Calculated properties

Crystal, Symmetry, System, Method, Remark, ΔHf [eV atom⁻¹], experiment
W2SSe3, P-3m1, P-3m1 order with 5% unlike pairs, PBEsol, doubtful: it includes the strain energy of another functional's geometry, -0.7, -
CaCoCl5, C2/c, -, PBE, doubtful: it includes the strain energy of another functional's geometry, -1.2, -
Ti2Ru4AgAl3, P4mm, -, PET-OMat-S (machine-learned potential), -, -0.6, -
K6MnSe4, P63mc, moments aligned ferromagnetically, PBE, doubtful: it includes the strain energy of another functional's geometry, -1.1, -
Ca4Ni3F14, P-62m, -, PBE+U, -, -3.4, -
TlInV2O6, R-3, "R-3-type order, 100% pairs of dissimilar atoms", MS2, doubtful: it includes the strain energy of another functional's geometry, -1.6, -
tungsten carbide, P63mc, -, RPBE, -, 0.4, "WC (hexagonal, P-6m2): formation enthalpy = -9.1 kcal/mol"
CrTaO4, Cmcm, -, PBEsol, doubtful: it includes the strain energy of another functional's geometry, -2.5, -
La2CrFeO6, P4/mmm, -, vdW-DF-cx, not the ground state; doubtful: it includes the strain energy of another functional's geometry, -2.8, -
Ge4SSe2Te, Pm, -, rev-vdW-DF2, -, -0.2, -
In5AlAs4P2, Pmm2, -, SevenNet-l3i5 (machine-learned potential), -, -0.3, -
Lu4O3Se3, Cm, -, r²SCAN+D3(BJ), doubtful: it includes the strain energy of another functional's geometry, -3.0, -
Y2CuGa8, P4/mmm, -, PBE, -, -0.4, -
GaAlAsSb, P3m1, -, PBE+D3, doubtful: it includes the strain energy of another functional's geometry, -0.3, -
cubic perovskite cesium calcium chloride, Pm-3m, -, PET-OMat-S (machine-learned potential), -, -2.5, -
In2PN, P-4m2, -, PBE, -, 0.1, -
As2SeTe2, C2/m, -, LDA, -, 0.0, -
Pb7S4Se3, R3m, -, r2SCAN, doubtful: it includes the strain energy of another functional's geometry, -0.7, -
Ir3Ru2PtSi3, Amm2, -, PBEsol, -, -0.4, -
GeIn2Sb2Te7, P3m1, -, rev-vdW-DF2, -, -0.2, -
molybdenum ditelluride, -, two-dimensional (2D) nanosheet, PET-OMAD-S (machine-learned potential), -, -0.2, -
Si3C2Ge, Cm, -, r²SCAN+rVV10, doubtful: it includes the strain energy of another functional's geometry, 0.2, -
LiBrF, I4/mmm, -, PET-MAD-S 1.6+D3(BJ) (machine-learned potential), -, -1.9, -
Cu2CdSiO4, P-3m1, -, SevenNet-l3i5 (machine-learned potential), -, -0.8, -